Computed values

At the BEEF-vdW on rev-vdW-DF2 geometries level, an ordered monolayer of the alkyne C14H26 (R-C≡CH → RCC* + ½ H2, R = dodecyl) on clean Ni(111) (surface density 3.85 molecules per nm², 1 in each cell) (remark: this kind of calculation missed its lab check; such changes were mostly too negative) shows a change in work function on coating of -1.24 eV.